At the optB88-vdW level, a nanosheet of ordered PbSe0.625S0.375 (remark: doubtful: the cell and its end members may not have kept one structure) shows an alloy formation energy referenced to the corresponding PbSe and PbS sheets of 7.710 meV per atom.
At the DFT (r2SCAN) level, a nanosheet of ordered PbSe0.25S0.75 (remark: doubtful: the cell and its end members may not have kept one structure) shows an alloy formation energy referenced to the corresponding PbSe and PbS sheets of 8.251 meV per atom.